Computed values

OH/H-terminated Si0.5Ge0.5(100) (OH on Si and H on Ge of each dimer, alternating sides along the row), surface Ge atom (bonded to Si and 3 Ge; 2.7 Å below the surface's top heavy atom; one of 3 alike)
functional: r2SCAN on r2SCAN+rVV10 geometries
remark: one random arrangement of the alloy
Bader charge on Ge in the ground state: -0.15 e
Bader charge of Ge with the core hole (hole charge included): -0.61 e

Ge-I, substitutional tin impurity complexed with a substitutional boron impurity, at the measured lattice, charge -1
functional: r2SCAN meta-GGA
average Bader charge of 3 Ge atoms 2.7 Å from the defect center: 0.12 e
average Bader charge of 3 Ge atoms 3.3 Å from the defect center: -0.11 e
average Bader charge of 5 Ge atoms 4.0 Å from the defect center: -0.01 e
average Bader charge of 3 Ge atoms 4.8 Å from the defect center: -0.01 e

rutile GeO2 (P4_2/mnm, #136), tantalum atom occupying a germanium lattice site, charge +1, atom: Ge with 6 O at 1.85 to 1.91 Å, 2.9 Å from the defect
functional: r2SCAN meta-GGA
ground-state Bader charge of Ge: 2.59 e
defect-induced change in the Bader charge on germanium: 0.01 e

Co (P6_3/mmc, #194), cleavage fracture on a (0001) plane decorated with Ge_Co substitutional defects, 4.78 Ge per nm² or 1 per 4 primitive cells of the plane, neutral cell, cut between atomic planes 1.98 Å apart, with Ge on the relaxed surface after cleaving
functional: DFT (PBEsol)
net Bader charge of germanium: -0.01 e
shortest Ge-Co interatomic distance: 2.47 Å
z(Ge) − z(topmost host atom): 0.25 Å
magnetic moment on the Ge atom: 0.07 Bohr magnetons

TaSi2 (P6_222, #180), germanium diffusion via vacancies, on Si's site, paired with a vacancy of Si
functional: r2SCAN meta-GGA
net atomic charge of Ge from Bader analysis, lowest-energy state: -0.51 e
local magnetic moment on Ge in the most stable configuration: 0.0 Bohr magnetons
defect-induced volume change upon relaxation, lowest-energy state: 1.0 Å³
nearest germanium-tantalum separation in the lowest-energy state: 2.60 Å
nearest germanium-silicon separation in the lowest-energy state: 2.60 Å